| Formula | Symmetry | Theory | Result |
|---|---|---|---|
| LaIr2P | Cmcm | DFT-r2SCAN | ε2^inter(3 eV) 16; ε2^inter(5 eV) 9.9 |
| TiTa₂Rh₉ | P4/mmm, no. 123 | DFT-r2SCAN | ε2^inter(0.5 eV) 20; ε2^inter(0.75 eV) 26; ε2^inter(1 eV) 45; ε2^inter(1.25 eV) 38; ε2^inter(1.5 eV) 34; ε2^inter(2 eV) 48 |
| Ti₄RhCu | Cmmm, no. 65 | DFT-r2SCAN | ε2^inter(3 eV) 11; ε2^inter(5 eV) 9.4 |
| Ca₂Ru₂Rh₃B₄ | Fmmm, no. 69 | DFT-r2SCAN | ε2^inter(3 eV) 10; ε2^inter(5 eV) 7.3 |
| ZrMnIr₂ | P4/mmm, no. 123 | DFT-r2SCAN | ε2^inter(3 eV) 25; ε2^inter(5 eV) 13 |
| Pd₂PtCu₄ | Immm, no. 71 | DFT-r2SCAN | ε2^inter(3 eV) 10; ε2^inter(5 eV) 6.2 |
| Co₂₁B₆Sb₂ | Fm-3m, no. 225 | DFT-r2SCAN | ε2^inter(3 eV) 16; ε2^inter(5 eV) 7.0 |
| Y₂Au₃Al₄Si₂ | Cmmm, no. 65 | DFT-r2SCAN | ε2^inter(0.5 eV) 75; ε2^inter(0.75 eV) 48; ε2^inter(1 eV) 30; ε2^inter(1.25 eV) 27; ε2^inter(1.5 eV) 24; ε2^inter(2 eV) 13 |
| CeRh2Si | Cmcm | DFT-r2SCAN | ε2^inter(3 eV) 16; ε2^inter(5 eV) 7.3 |
| TbAuIn | P-62m, no. 189 | DFT-r2SCAN | ε2^inter(0.5 eV) 11; ε2^inter(0.75 eV) 10; ε2^inter(1 eV) 34; ε2^inter(1.25 eV) 44; ε2^inter(1.5 eV) 36; ε2^inter(2 eV) 22 |
| RuPt | P4/nmm, no. 129 | DFT-r2SCAN | ε2^inter(0.5 eV) 147; ε2^inter(0.75 eV) 135; ε2^inter(1 eV) 104; ε2^inter(1.25 eV) 68; ε2^inter(1.5 eV) 60; ε2^inter(2 eV) 34 |
| Ti₅GaAs₂ | I4/mcm, no. 140 | DFT-r2SCAN | ε2^inter(0.5 eV) 67; ε2^inter(0.75 eV) 52; ε2^inter(1 eV) 39; ε2^inter(1.25 eV) 25; ε2^inter(1.5 eV) 24; ε2^inter(2 eV) 17 |
| PdPt₃In₄ | R3, no. 146 | DFT-r2SCAN | ε2^inter(3 eV) 13; ε2^inter(5 eV) 7.5 |
| Ni2Sn3 | P63/mmc | DFT-r2SCAN | ε2^inter(3 eV) 13; ε2^inter(5 eV) 7.7 |
| YPdGa | P-62m, no. 189 | DFT-r2SCAN | ε2^inter(0.5 eV) 40; ε2^inter(0.75 eV) 26; ε2^inter(1 eV) 31; ε2^inter(1.25 eV) 31; ε2^inter(1.5 eV) 17; ε2^inter(2 eV) 14 |
| TaRuSi | Pnma, no. 62 | DFT-r2SCAN | ε2^inter(3 eV) 16; ε2^inter(5 eV) 9.8 |
| AcHg₂Al₂ | P4/nmm, no. 129 | DFT-r2SCAN | ε2^inter(3 eV) 19; ε2^inter(5 eV) 5.0 |
| YMg₆Hf | Cmmm, no. 65 | DFT-r2SCAN | ε2^inter(3 eV) 12; ε2^inter(5 eV) 6.3 |
| Sc2MgSn2 | P4/mbm | DFT-r2SCAN | ε2^inter(3 eV) 14; ε2^inter(5 eV) 9.3 |
| RbPt₃ | Pmmn, no. 59 | DFT-r2SCAN | ε2^inter(0.5 eV) 62; ε2^inter(0.75 eV) 60; ε2^inter(1 eV) 26; ε2^inter(1.25 eV) 21; ε2^inter(1.5 eV) 15; ε2^inter(2 eV) 9.2 |
| CaCuGa₂Al | I-4m2, no. 119 | DFT-r2SCAN | ε2^inter(3 eV) 12; ε2^inter(5 eV) 6.9 |
| YFe | R-3m, no. 166 | r²SCAN+rVV10 | ε2^inter(3 eV) 12; ε2^inter(5 eV) 5.2 |
| LaIr2Ga3 | Cmcm | DFT-r2SCAN | ε2^inter(0.5 eV) 37; ε2^inter(0.75 eV) 36; ε2^inter(1 eV) 39; ε2^inter(1.25 eV) 31; ε2^inter(1.5 eV) 25; ε2^inter(2 eV) 15 |
| Pd₁₂Al₃Bi | P4/mmm, no. 123 | DFT-r2SCAN | ε2^inter(0.5 eV) 52; ε2^inter(0.75 eV) 37; ε2^inter(1 eV) 31; ε2^inter(1.25 eV) 39; ε2^inter(1.5 eV) 42; ε2^inter(2 eV) 29 |